At the r2SCAN level, Zr3Ag4Zn2 in I4/mmm shows a N(EF) of 0.759 per eV per atom.

At the r2SCAN+rVV10 level, CaRhP in Pnma shows a N(EF) of 0.442 per eV per atom.